{"formula": "HfTiCu", "sg": "P63/mmc", "xc": "r2SCAN", "D_calc [g/cm³]": 9.42, "signed distance to the hull of all other phases (positive above) [meV/atom]": 172, "cohesive energy (E_coh) [eV atom⁻¹]": 4.94, "Fermi-level density of states [per eV per atom]": 0.80}
{"formula": "Ga11CuTi4", "sg": "I4/mmm", "case": "(111) face", "xc": "r2SCAN", "γ_surf [J/m2]": 0.8}
{"formula": "Mo3GaZn2O8", "sg": "P43212", "xc": "r2SCAN+U", "bulk modulus K [GPa]": 170}
{"formula": "GaInI3", "sg": "P21/c", "case": "(110) face", "xc": "r2SCAN+rVV10", "γ_surf [J/m2]": 0.1}
{"formula": "Na10H(CH3)(CN2)4", "sg": "P-1", "xc": "r2SCAN+rVV10", "D_calc [g/cm³]": 2.07, "signed distance to the hull of all other phases (positive above) [meV/atom]": 36, "cohesive energy (E_coh) [eV atom⁻¹]": 4.10}
{"formula": "NiHf2Si4SbTe", "sg": "Cmmm", "xc": "r2SCAN", "bulk modulus K [GPa]": 104}
{"formula": "NiTeO3", "sg": "P63", "xc": "r2SCAN+U", "bulk modulus K [GPa]": 53}
{"formula": "LiYTe2", "sg": "R-3m", "xc": "r2SCAN", "magnetization M [μ_B/atom]": 0.0}
{"formula": "Al3Sc2La3O12", "sg": "Ia-3d", "xc": "HSE06", "calculated lowest direct bandgap [eV]": 5.32}
{"formula": "Y8AlSi2O20As", "sg": "P1", "xc": "r2SCAN", "enthalpy of formation [eV atom⁻¹]": -3.5}
{"formula": "GaAs3O9", "sg": "Cc", "xc": "derived from HSE06, and from the study of self-trapping (r2SCAN, with the carrier's self-interaction removed), with any spin-orbit correction", "calculated conduction band minimum relative to the small hole polaron level, with any spin-orbit correction to Eg [eV]": 2.43}
{"formula": "CuLa3O6", "sg": "P2/m", "xc": "r2SCAN+U", "volume [Å³ per atom]": 15}